Simulation summary

compound  case  functional  remark  depth of the projectile (at 5.4 fs) [Å]  depth of the projectile (at 6.4 fs) [Å]  depth of the projectile (at 7.3 fs) [Å]
bare Si(100)-p(2×2) surface with asymmetric dimers  one impact of a neutral 25 eV H atom, arriving at 90° to the surface plane, directed at a point 0.1 Å from the highest silicon atom, line of approach 0.10 Å from top Si and 1.82 Å from Si 1.4 Å down from the top, target at 0 K, depths beneath the host's outermost atom, negative toward the vacuum  r²SCAN molecular dynamics  the pseudopotentials make the closest collision's repulsion too low; one trajectory, not a mean  -1.33  -1.93  -2.52